Simulation summary

compound	symmetry	system	method	remark	result
Ge atom inserted into amorphous AlN	-	averaged over the lowest-energy site in each cell	r²SCAN+rVV10 on r²SCAN geometries	not checked against measurements; a learned potential made the glass; a charge between them is left out, as it didn't stay on the guest	(4+/2+) CTL above the VBM 0.01 eV
an extra Mn atom in hydrogenated amorphous silicon nitride (SiN:H) with 20% H	-	mean over cells' lowest sites	DD-PBE0 on r²SCAN geometries	not checked against measurements; the glass is a bond-switching model; the guest binds to a flaw of the glass in some cells	(3+/2+) CTL above the VBM 0.11 eV; (2+/0) CTL above the VBM 2.74 eV
β-gallium sesquioxide	#12	complex formed by a gallium monovacancy and fluorine replacing oxygen, with the Ga site 4-coordinated by O (⟨d⟩ = 1.84 Å) and the O site 3-coordinated by Ga (⟨d⟩ = 1.91 Å), net spin moment 2 μ_B at q = 0, 1 μ_B at q = -1	DD-r²SCAN	-	(0/1-) CTL above the VBM 1.91 eV; (0/1-) CTL below the CBM 3.64 eV
monoclinic hafnium(IV) oxide	#14	interstitial tungsten atom, μ_tot(q = -1) = 1 μB, μ_tot(q = -2) = 0 μB	r²SCAN	this method missed its lab check	(1-/2-) CTL above the VBM 4.33 eV; (1-/2-) CTL below the CBM 0.26 eV
cassiterite (tin(IV) oxide)	-	nitrogen replacing oxygen, μ_tot(q = 0) = 1 μB, μ_tot(q = -1) = 0 μB	DD-r²SCAN	-	(0/1-) CTL above the VBM 3.22 eV; (0/1-) CTL below the CBM 0.77 eV
orthorhombic disilicon dinitride oxide (Si2N2O)	#36	complex formed by an oxygen monovacancy and nitrogen on the oxygen site, global-minimum configuration found for each charge state	r²SCAN	not checked against measurements	(0/1-) CTL above the VBM 1.46 eV; dε(0/-1)/dP, referenced to the VBM 7 meV/GPa; pressure coefficient of the depth of the (0/-1) charge transition level below the conduction band edge 59 meV/GPa
cubic scandium sesquioxide	#206	ruthenium replacing scandium, lattice site of multiplicity 8 and Wyckoff letter a, bonded to 6 O, bond lengths averaging 2.12 Å	HSE06	less sure for a partly filled d or f shell; a charge may not be stable; the host's gap may be too narrow	(1-/3-) CTL above the VBM 5.48 eV; (1-/3-) CTL below the CBM 0.24 eV
normal spinel magnesium aluminium oxide	-	phosphorus replacing magnesium	DD-RSH-CAM	the host's gap may be too wide	(3+/1+) CTL above the VBM 6.05 eV; (3+/1+) CTL below the CBM 3.19 eV; (1+/1-) CTL above the VBM 6.86 eV; (1+/1-) CTL below the CBM 2.38 eV
wurtzite AlN	P63mc	Pd on Al's site, net spin 1 μB at charge +2 and 2 μB at charge +1	HISS	this method missed its lab check	(2+/1+) CTL above the VBM 0.39 eV; (2+/1+) CTL below the CBM 6.23 eV
cubic gallium monoarsenide	-	complex formed by a gallium monovacancy and nitrogen replacing arsenic, global-minimum configuration found for each charge state	HSE06	the spin is unsure	(1-/2-) CTL above the VBM 0.44 eV; dε(-1/-2)/dP, referenced to the VBM -2 meV/GPa; pressure coefficient of the depth of the (-1/-2) charge transition level below the conduction band edge 120 meV/GPa
cubic GaAl3P4	#215	carbon replacing phosphorus, ordered alloy	HSE06 + a hydrogenic model with r²SCAN's band mass	not checked against measurements	(0/1-) CTL above the VBM 0.12 eV; (0/1-) CTL below the CBM 2.19 eV
baddeleyite (zirconium(IV) oxide)	-	complex formed by yttrium replacing zirconium and germanium replacing zirconium, global-minimum configuration found for each charge state	DD-r²SCAN	the pair may not be bound; its two charges lie on unlike sites or axes; not checked against measurements	(1-/3-) CTL above the VBM 4.57 eV; dε(-1/-3)/dP, referenced to the VBM 49 meV/GPa; pressure coefficient of the depth of the (-1/-3) charge transition level below the conduction band edge -47 meV/GPa
orthorhombic diantimony triselenide	-	fluorine replacing selenium, 4c Wyckoff site, 3 Sb neighbors, mean distance 2.87 Å	r²SCAN+rVV10 with HSE06 band edges	this method missed its lab check	(1+/1-) CTL above the VBM 1.05 eV; (1+/1-) CTL below the CBM 0.36 eV
4H-carborundum	#186	complex formed by an interstitial oxygen atom and aluminum replacing silicon, global-minimum configuration found for each charge state	HSE06	not checked against measurements	(0/1-) CTL above the VBM 1.36 eV; dε(0/-1)/dP, referenced to the VBM 5 meV/GPa; pressure coefficient of the depth of the (0/-1) charge transition level below the conduction band edge -3 meV/GPa
rutile GeO2	P42/mnm	interstitial Au	HSE06 + a hydrogenic model with r²SCAN's band mass	a lower state may be missing; spin-orbit coupling matters here, and is left out; not converged with the cell's size; less sure for a partly filled d or f shell; the host's gap may be too narrow; this method missed its lab check	(1+/0) CTL above the VBM 3.75 eV; (1+/0) CTL below the CBM 0.02 eV
cubic Al8SbAs7	#216	tungsten replacing aluminum, site 16e of an ordered alloy, neighbours 3×As and 1×Sb, ⟨d⟩ = 2.49 Å	DD-RSH-CAM	spin-orbit coupling matters here, and is left out; less sure for a partly filled d or f shell; a charge may not be stable	(0/1-) CTL above the VBM 1.73 eV; (0/1-) CTL below the CBM 0.05 eV
hafnium zirconate (HfZrO4)	#7	zirconium–oxygen divacancy, O site, 2 Hf + 1 Zr neighbours at a mean 2.11 Å, net moment 0 μB at charge +2 and 1 μB at charge +1, metastable form at charge +2	r²SCAN	a lower electronic state was found; one charge would lose its carrier to a band; the host itself traps this carrier about as well; this method missed its lab check	(2+/1+) CTL above the VBM -0.49 eV; (2+/1+) CTL below the CBM 4.95 eV
monoclinic Al7BN8	#8	cadmium replacing aluminum, atomically ordered alloy, substitution at the 4b Wyckoff site, 4 neighbouring N atoms, average site–N distance 1.90 Å	r²SCAN with HSE06 band edges	an unsure finite-size correction; the host's gap may be too narrow; this method missed its lab check	(3+/2+) CTL above the VBM 0.33 eV; (3+/2+) CTL below the CBM 4.75 eV
Co atom inserted into amorphous GeO2	-	averaged over the lowest-energy site in each cell	r²SCAN+rVV10 on r²SCAN geometries	not checked against measurements; a learned potential made the glass; inside a band	(3+/2+) CTL above the VBM -0.35 eV
single Ni interstitial in silicon-rich amorphous SiN:H with 13% H content	-	averaged over the lowest-energy site in each cell	r²SCAN	not checked against measurements; the glass is a bond-switching model	(1+/0) CTL above the VBM 0.44 eV
wurtzite gallium mononitride	#186	complex formed by a gallium monovacancy and iron replacing gallium, μ_tot(q = +1) = 3 μB, μ_tot(q = 0) = 2 μB	HSE06	the spin is unsure; may be a broken-symmetry spin state	(1+/0) CTL above the VBM 0.73 eV; (1+/0) CTL below the CBM 2.48 eV
orthorhombic silicon carbodiimide nitride (Si2CN4)	#41	interstitial molybdenum atom	HSE06	a lower state may be missing; less sure for a partly filled d or f shell; the host's gap may be too narrow; this method missed its lab check	(0/1-) CTL above the VBM 3.68 eV; (0/1-) CTL below the CBM 2.11 eV
β-Si3N4	P63/m	B on Si's site next to C on Si's site, net spin 0 μB at charge -1 and 1 μB at charge -2	HISS	the pair isn't bound at some charges; this method missed its lab check	(1-/2-) CTL above the VBM 4.81 eV; (1-/2-) CTL below the CBM 1.81 eV
monoclinic GaAl7N8	#8	potassium replacing aluminum, atomically ordered alloy, substitution at the 2a Wyckoff site, 4 neighbouring N atoms, average site–N distance 1.90 Å	HSE06	the host's gap may be too narrow	(2+/1+) CTL above the VBM 0.49 eV; (2+/1+) CTL below the CBM 4.74 eV; (1+/0) CTL above the VBM 0.97 eV; (1+/0) CTL below the CBM 4.26 eV